{"formula": "clean, flat fcc Cu(332) surface", "case": "smallest surface unit cell", "xc": "PBEsol + Boltzmann transport", "remark": "the same calculation in r2SCAN missed its lab check", "fraction of drift momentum lost in surface scattering, 1 - p (0 if specular)": 0.321, "resistivity size-effect coefficient per surface, Δρ × t, thick-film limit, average over current directions [μΩ cm nm]": 3.78, "(ρ − ρ_bulk)·d per surface of a thick film, current parallel to [1-10] [μΩ cm nm]": 1.90, "(ρ − ρ_bulk)·d per surface of a thick film, current parallel to [11-3] [μΩ cm nm]": 5.67, "complement of the specularity parameter, 1 - p, before structural relaxation (0 for specular scattering)": 0.319, "surface-scattering contribution to the resistivity–thickness product per surface, thick-film limit, for fully diffuse scattering (p = 0) [μΩ cm nm]": 11.77}
{"formula": "monoclinic ZrO2", "case": "C in an interstitial position (C(i)), charge +3, spin 1/2, about C1 symmetry, nucleus: O with 1 C at 1.35 Å and 3 Zr at 2.21 to 2.35 Å, 1.35 Å from the atom with the most spin", "xc": "r2SCAN on HSE06 geometries", "remark": "this charge is never the stable one", "CQ(¹⁷O) [MHz]": -7.63, "spin density integrated over the atom's Voronoi cell [electrons]": 0.095}
{"formula": "vapor-phase elimination of atomic Cl from BCl3(PH3) to give BCl2(PH3)", "xc": "ωB97M-V//ωB97X-D3(BJ)", "remark": "not checked against measurements", "BDE at 0 K [eV]": 4.50}
{"formula": "gas-phase reaction Ni(mmp)2 → Ni(mmp) + mmp", "case": "mmp: 1-methoxy-2-methyl-2-propoxo", "xc": "ωB97M(2)//PBE0-D3(BJ)", "remark": "not checked against measurements", "BDE at 298 K [kJ/mol]": 401.8}
{"formula": "sapphire (Al2O3)", "case": "Zr substitutional on Al (Zr(Al)), charge 0, spin 1/2, about C1 symmetry, nucleus: Zr with 6 O at 1.99 to 2.19 Å, part of the defect and with the most spin", "xc": "DD-PBE0 on HSE06 geometries", "spin density integrated over the atom's Voronoi cell [electrons]": 0.707}
{"formula": "surface reaction PH3(ads) → PH2(ads) + H(ads) on the Mo/N-terminated (001) plane of β-Mo2N", "xc": "RPBE//rev-vdW-DF2", "remark": "not checked against measurements", "reaction energy relative to isolated adsorbed species, without coadsorbate interactions [eV]": -0.74}
{"formula": "single Ti dopant replacing a host atom 1.8 Å under the Rh(100) surface", "xc": "RPBE on rescaled rev-vdW-DF2 geometries", "remark": "the same calculation in rev-vdW-DF2 missed its lab check on pure metals", "Ti-for-Rh substitution energy vs. solid titanium and rhodium [eV]": -2.62, "segregation energy ΔE_seg referenced to a like site 3.7 Å beneath the surface (negative values favour this site) [eV]": -0.45}
{"formula": "amorphous In-Ga-Zn-O (In:Ga:Zn = 2:1:1)", "case": "Ga atom (bonded to 4 O; 2.75 Å from the defect) at interstitial H (charge -1; as a hydroxyl; nearest metals Zn at 2.5 Å, Ga at 2.8 Å, In at 2.8 Å, In at 3.0 Å and In at 3.0 Å)", "xc": "LAK on r2SCAN geometries", "remark": "such values missed their lab check; a learned potential made the glass; it may ionize in a larger cell; metals trap two of the electrons, and in HSE06 such forms are almost never as stable as charge +1", "⁷¹Ga quadrupole coupling C_Q (eQV_zz/h) [MHz]": -18.6}